Calculations on GaAl6BN8 in P-4m2 with mBJ yield a computed Eg of 4.71 eV.
With HISS, we obtain for Ca2Mn3As2O2 in I-4m2 a magnetic moment per atom of 0.55 μB/atom.
Calculations on InGa2P3 in Cmc21 with DFT (r2SCAN) (remark: without LO-TO splitting) yield a highest-frequency Γ mode without LO–TO splitting of 384 1/cm.
With DFT (r2SCAN), we obtain for TiNbC2 in R3m an E_f of -0.67 eV atom⁻¹.
With optB88-vdW, we obtain for ScInS3 in P21/m an atomic volume of 24.5 A^3/atom.
With DFT (r2SCAN), we obtain for Ga3Al3P2Sb4 in P3m1 a unit-cell parameter a of 4.178 Å, a lattice parameter c of 20.72 Å, a mass density of 4.448 g/cm³, an average nearest-neighbour interatomic distance of 2.514 Å, a min. Al–1NN distance of 2.385 Å and a maximum distance from Al to its first-shell neighbors of 2.676 Å.
With DFT (r2SCAN), we obtain for germanium disulfide in I-42d (+2.4% isotropic strain within the (110) plane) (remark: without LO-TO splitting) a highest-frequency Γ mode without LO–TO splitting of 397 1/cm.
With DFT (PBEsol), we obtain for HgZn2Te3 in Imm2 a me* of 0.04 m_0.
With hybrid DFT (HSE06), we obtain for Ag2GeS2Te in Cmc21 a minimum optical phonon frequency ω_min at the Γ point (imaginary modes negative) of 29.56 1/cm.
With DFT (PBEsol), we obtain for Mg2AuGaS4 in I-42m (remark: without LO-TO splitting) a highest-frequency Γ mode without LO–TO splitting of 355 1/cm.
With rVV10, we obtain for Hf2TiSe3S3 in P1 an E_f of -1.40 eV atom⁻¹.
With BEEF-vdW, we obtain for Ti3HfAl8 in P3m1 an E_f of -0.37 eV atom⁻¹.